rev-vdW-DF2 run on trigonal ZrMoTeSeS2 (P-3m1, trigonal) finished: formation energy = -1.01 eV/atom
DFT (r2SCAN) run on hexagonal InTiS2 (P63/mmc, hexagonal) finished: formation energy = -1.19 eV/atom
DFT (r2SCAN) run on γ-BiB3O6 (P21/c) finished: formation energy = -2.19 eV/atom
DFT (r2SCAN) run on orthorhombic CaSc3O2N2 (Cmmm, orthorhombic) finished: formation energy = -2.68 eV/atom
DFT (r2SCAN) run on trigonal Ba6Gd2Te3O18 (P-3, trigonal) finished: formation energy = -2.60 eV/atom
r²SCAN+rVV10 run on monoclinic InGa2Al2Sb5 (C2, monoclinic) finished: formation energy = -0.21 eV/atom
HSE06+D3 run on monoclinic TeO2 (C2/c, monoclinic) finished: formation energy = -0.98 eV/atom [measured: TeO2 (P41212): formation enthalpy = -321.96 kJ/mol (298 K)]
r²SCAN+U run on tetragonal Ag2MnO3 (P41212, tetragonal) finished: formation energy = -0.90 eV/atom
DFT (r2SCAN) run on tetragonal ordered In1.5Al0.5S3 (I41/amd, tetragonal) finished: formation energy = -0.87 eV/atom
r²SCAN+rVV10 run on tetragonal AlHf3S6 (I41/amd, tetragonal) finished: formation energy = -1.59 eV/atom
DFT (r2SCAN) run on orthorhombic Zn3Ta2Se3 (Pmc21, orthorhombic) finished: formation energy = -0.50 eV/atom
hybrid DFT (HSE06) run on AgScTe2 (P63mc) finished: formation energy = -0.98 eV/atom
r²SCAN+U run on Ti2GeO6 (P42/mnm) finished: formation energy = -2.81 eV/atom
DFT (PBEsol) run on Hf3BeB5 (P-62m) finished: formation energy = -0.96 eV/atom
DFT (r2SCAN) run on tetragonal IrAl5As4Te2 (P42/mmc, tetragonal) finished: formation energy = -0.42 eV/atom
DFT (r2SCAN) run on trigonal AgCd3Ga5AlN6 (P3m1, trigonal) finished: formation energy = -0.53 eV/atom
DFT (r2SCAN) run on hexagonal Ni3Ge (P63/mmc, hexagonal) finished: formation energy = -0.21 eV/atom [measured: Ni3Ge (Pm-3m): formation enthalpy = -117 kJ/mol]
DFT (r2SCAN) run on tetragonal Hf2Ni2GaAs (I-42d, tetragonal) finished: formation energy = -0.80 eV/atom
r²SCAN+rVV10 run on orthorhombic In4P2Te3 (Imm2, orthorhombic) finished: formation energy = -0.37 eV/atom
r²SCAN+rVV10 run on tetragonal Ga2SnBi2 (I4/mmm, tetragonal) finished: formation energy = 0.18 eV/atom
DFT (r2SCAN) run on orthorhombic LaMn2NTe2 (Pmmn, orthorhombic) finished: formation energy = -1.11 eV/atom
r²SCAN+rVV10 run on AgMg2ScS4 (Cmmm) finished: formation energy = -1.54 eV/atom
DFT (r2SCAN) run on WRu6Ir (P-6m2) finished: formation energy = -0.08 eV/atom
r²SCAN+rVV10 run on cubic Cu3Sn (Pm-3m, cubic) finished: formation energy = 0.05 eV/atom [measured: Cu3Sn (phase not stated): formation enthalpy = -8 kcal/mol]